Computed values

Crystal; Space group; Case; Theory; Result
CoPt2O; #12; -; r²SCAN; mean atomic volume 13 Å³/atom
cubic antiperovskite Ca3AuN; -; (110) surface plane; r²SCAN; WF 2.7 eV